Computed values

With hybrid DFT (HSE06), we obtain for the Si-O pair (Si_Hf–O_i) in monoclinic HfO2 (charge +1, spin 1/2, about C1 symmetry, nucleus: Hf with 8 O at 2.03 to 2.68 Å, 2.68 Å from the atom with the most spin) (remark: the isotropic part lacks core polarization) a Hf-177 isotropic HFCC of -4.91 MHz and a dipolar ¹⁷⁷Hf hyperfine coupling constant T (A∥ = a_iso + 2T) of -0.25 MHz.